Computed values

Calculations on the third transition state in the aqueous cleavage of the Si-H bond of Si(SiH3)2F-H (a cluster model of silicon) by water (helped by H3PO4) (3 further explicit waters, etchant at 1 mol/L, associative path; at this point: Si-H breaks and H transfer) with B3LYP-D4/C-PCM yield a Si-H distance (bond to the leaving group) of 1.747 Å and a magnitude of the imaginary frequency of 864 cm-1.

With B3LYP-D4/C-PCM, we obtain for the intermediate in the aqueous cleavage of the Si-H bond of Si(OSiH3)(SiH3)2-H (a cluster model of silicon's native oxide) by NH2O⁻ (3 further explicit waters, etchant at 1 mol/L, associative path; at this point: adduct) a Si-H distance (bond to the leaving group) of 1.501 Å.

With ωB97X-D3(BJ), we obtain for the reactant complex of the gas-phase reaction MoH2Cp2 + Si(OH)3(Si(OH)3) → MoH(Si(OH)3)Cp2 + SiH(OH)3 (singlet; second reactant: a molecular model of an oxygen vacancy, which is an Si-Si bond; surface modeled: silica) a Si-H distance (bond that the reaction forms) of 2.87 Å and a Si-H Mayer bond order (bond that the reaction forms) of 0.02.

Calculations on the second intermediate in the aqueous cleavage of the Si-H bond of Si(SiH3)F2-H (a cluster model of silicon) by OH⁻ with N(CH3)4⁺ (3 further explicit waters, etchant at 1 mol/L, its parts already together, associative path; at this point: with the bond broken and a new group on the center) with B3LYP-D4/C-PCM yield a Si-H distance (bond to the leaving group) of 5.518 Å, a Si-O distance (new bond) of 1.602 Å and an angle between the new bond and the bond to the leaving group of 30 degrees.

Calculations on the intermediate in the aqueous oxidation of the Si-H bond of Si(OH)3-H by H2O2 with NH3 (3 further explicit waters, etchant at 1 mol/L, its parts already together, multistep oxidation; at this point: adduct) with B3LYP-D4/C-PCM yield a Si-H distance (bond to the leaving group) of 1.490 Å.

With ωB97X-D3(BJ), we obtain for the post-reactive complex for SiH2I2 + In(CH3)3 → SiHI2CH3 + InH(CH3)2 (ligand exchange, gas phase) (singlet) a Si-H distance (bond that the reaction breaks) of 3.07 Å, a Si-H Mayer bond order (bond that the reaction breaks) of 0.04, a In-C distance (bond that the reaction breaks) of 3.96 Å, a In-C Mayer bond order (bond that the reaction breaks) of 0.00, a Si-C distance (bond that the reaction forms) of 1.85 Å and a Si-C Mayer bond order (bond that the reaction forms) of 1.17.

With B3LYP-D4/C-PCM, we obtain for the transition state in the aqueous cleavage of the Si-H bond of Si(SiH3)2(OH)-H (a cluster model of silicon) by acid hydrolysis with H3O⁺ (3 further explicit waters, etchant at 1 mol/L, direct path with no adduct; at this point: Si-O forms, Si-H breaks and 2 H transfers) a Si-H distance (bond to the leaving group) of 1.739 Å, a magnitude of the imaginary frequency of 821 cm-1, a Si-O distance (forming bond) of 1.929 Å and an angle between the forming bond and the bond to the leaving group of 175 degrees.

Calculations on the transition state in the aqueous oxidation of the Si-H bond of SiH(OH)2-H by H2O2 (3 further explicit waters, etchant at 1 mol/L, one-step oxidation; at this point: Si-O forms, H-O forms, Si-H breaks and O-O breaks) with B3LYP-D4/C-PCM yield a Si-H distance (bond to the leaving group) of 1.530 Å, a magnitude of the imaginary frequency of 467 cm-1, a Si-O distance (forming bond) of 1.927 Å and an angle between the forming bond and the bond to the leaving group of 63 degrees.

With ωB97X-D3(BJ), we obtain for SiHCl3 + CH3CH2OH → SiCl3OCH2CH3 + H2 (gas-phase protonolysis) a Si-H distance (reacting bond in the first reactant) of 1.47 Å, a Si-H Mayer bond order (reacting bond in the first reactant) of 0.94, a Hirshfeld charge on the Si in the first reactant of 0.35 e, a H-O distance (reacting bond in the second reactant) of 0.96 Å and a H-O Mayer bond order (reacting bond in the second reactant) of 0.98.

Calculations on the second transition state in the aqueous cleavage of the Si-H bond of Si(SiH3)2(OH)-H (a cluster model of silicon) by NH2O⁻ (3 further explicit waters, etchant at 1 mol/L, associative path; at this point: Si-H breaks and 2 H transfers) with B3LYP-D4/C-PCM yield a Si-H distance (bond to the leaving group) of 2.202 Å and a magnitude of the imaginary frequency of 1215 cm-1.

With B3LYP-D4/C-PCM, we obtain for the first intermediate in the aqueous cleavage of the Si-H bond of Si(SiH3)F2-H (a cluster model of silicon) by NH2O⁻ (3 further explicit waters, etchant at 1 mol/L, associative path; at this point: adduct) a Si-H distance (bond to the leaving group) of 1.490 Å, a Si-O distance (new bond) of 1.815 Å and an angle between the new bond and the bond to the leaving group of 91 degrees.

With B3LYP-D4/C-PCM, we obtain for the transition state in the aqueous cleavage of the Si-H bond of Si(OSiH3)(SiH3)2-H (a cluster model of silicon's native oxide) by acid hydrolysis with H3O⁺ (3 further explicit waters, etchant at 1 mol/L, direct path with no adduct; at this point: Si-O forms, Si-H breaks and 3 H transfers) (remark: a structure keeps a stray imaginary mode) a Si-H distance (bond to the leaving group) of 1.759 Å, a magnitude of the imaginary frequency of 681 cm-1, a Si-O distance (forming bond) of 1.944 Å and an angle between the forming bond and the bond to the leaving group of 175 degrees.

With B3LYP-D4/C-PCM, we obtain for the transition state in the aqueous cleavage of the Si-H bond of Si-H at a corner of a ten-atom cage cut from silicon and capped with H, as on a (111) face (a cluster model of silicon) by acid hydrolysis with H3O⁺ (3 further explicit waters, etchant at 1 mol/L, direct path with no adduct; at this point: Si-O forms, Si-H breaks and 2 H transfers) a Si-H distance (bond to the leaving group) of 1.719 Å, a magnitude of the imaginary frequency of 996 cm-1, a Si-O distance (forming bond) of 1.813 Å and an angle between the forming bond and the bond to the leaving group of 77 degrees.

Calculations on the first transition state in the aqueous oxidation of the Si-H bond of Si(OH)-H on an edge of a ten-atom cage cut from silicon and capped with H, as on a (100) face (a cluster model of silicon) by H2O2 with HF (3 further explicit waters, etchant at 1 mol/L, its parts already together, multistep oxidation; at this point: Si-O forms and 2 H transfers) with B3LYP-D4/C-PCM yield a Si-H distance (bond to the leaving group) of 1.493 Å, a magnitude of the imaginary frequency of 499 cm-1, a Si-O distance (forming bond) of 1.914 Å and an angle between the forming bond and the bond to the leaving group of 87 degrees.

Calculations on the transition state in the aqueous cleavage of the Si-H bond of Si-H at a corner of a ten-atom cage cut from silicon and capped with H, as on a (111) face (a cluster model of silicon) by HF with H3O⁺ (3 further explicit waters, etchant at 1 mol/L, its parts already together, direct path with no adduct; at this point: Si-F forms, Si-H breaks and H transfer) with B3LYP-D4/C-PCM yield a Si-H distance (bond to the leaving group) of 1.690 Å, a magnitude of the imaginary frequency of 937 cm-1, a Si-F distance (forming bond) of 1.738 Å and an angle between the forming bond and the bond to the leaving group of 80 degrees.

With B3LYP-D4/C-PCM, we obtain for the first transition state in the aqueous cleavage of the Si-H bond of Si(SiH3)3-H (a cluster model of silicon) by OH⁻ (1 further explicit water, etchant at 1 mol/L, associative path; at this point: Si-O forms) a Si-H distance (bond to the leaving group) of 1.543 Å, a magnitude of the imaginary frequency of 104 cm-1, a Si-O distance (forming bond) of 2.248 Å and an angle between the forming bond and the bond to the leaving group of 179 degrees.